Formula & Case & Functional & Conduction band minimum below the vacuum level [eV] & experiment \\
\hline
wurtzite CdTe(11$\bar{2}$0) surface & 9.3 Å thin film & RPBE+D3 & 3.70 & CdTe (zinc blende, F-43m): electron affinity = 4.28 eV (300 K) \\